CoSi growth by thermal ALD from cobalt acetylacetonate, Co(acac)3, followed by SiH4 on a CoSi(100) surface terminated by both Co and Si, doses: 10 Pa for 2 s then 100 Pa for 10 s, with 5 s purges, acac: acetylacetonate by a mean-field microkinetic model on optB88-vdW//rev-vdW-DF2 (worse than guessing on published processes) (remark: this model missed its lab check; the model has no sink for the precursor's carbon, so any that stays limits growth; no growth of CoSi, with solid SiO2 favoured; that may be false, as this functional puts deposition too far uphill; not yet steady) -> net number of Co atoms deposited per unit area per cycle at 100 °C 0.00 atoms/nm², net number of Si atoms deposited per unit area per cycle at 100 °C 0.00 atoms/nm²
thermal ALD of CoSi2 on Si-terminated CoSi2(111) using Co2(CO)8 and then SiH3CH3, doses: 10 Pa for 2 s then 100 Pa for 10 s, with 5 s purges by a mean-field microkinetic model on rev-vdW-DF2 (worse than guessing on published processes) (remark: this model missed its lab check; growth from the precursor alone may be false; the model has no sink for the precursor's carbon, so any that stays limits growth; saturation is unsure, as dense layers rebuild the surface; unlimited, CVD-like growth from an endless supply of gas, with solid C favoured) -> net number of Co atoms deposited per unit area per cycle at 400 °C 2.2 atoms/nm², net number of Si atoms deposited per unit area per cycle at 400 °C 4.2 atoms/nm²